Calculated properties

## rhenium (Re) (No. 194), dissolved Cr
r2SCAN results
remark: this method missed its lab check on differences between solutes
equilibrium activation energy for diffusion by the vacancy mechanism, relative to its most stable site: 4.72 eV